{"formula": "model 2 of the SiO2/Si(001) interface", "case": "O atom (bonded to 2 Si at 1.64 to 1.71 Å with an angle of 134°; 2.8 Å from the defect's centre; 2.1 Å into the Si from the interface) at a regular Si-Si bond with added H (charge +1; 1.9 Å into the Si from the interface) in a stack", "xc": "r2SCAN ΔSCF on HSE06 geometries", "remark": "atoms' shifts narrowly missed their lab check; one small model of the interface", "core-level O 1s binding-energy shift (relative to the same atom without the defect) [eV]": 0.72}
{"formula": "amorphous gallium zinc oxide with an atomic Ga:Zn ratio of 1:5", "case": "O atom (neighbours Zn at 1.86 Å (which has 4 O), Zn at 1.90 Å (4 O), Zn at 1.93 Å (4 O); 2.78 Å from the defect) at an O vacancy holding one H (charge -1; as H on metal; the missing O was bonded to 4 Zn; nearest metals Zn at 1.8 Å, Zn at 1.8 Å, Zn at 2.2 Å, Zn at 2.7 Å and Zn at 3.3 Å)", "xc": "LAK ΔSCF on r2SCAN geometries", "remark": "not checked against measurements; a learned potential made the glass; metals trap two of the electrons, and in HSE06 such forms are almost never as stable as charge +1; without the cell's charged background, about 0.2 eV higher per unit of positive charge", "core-level O 1s binding-energy shift (relative to its element's mean in the defect-free film) [eV]": -0.59}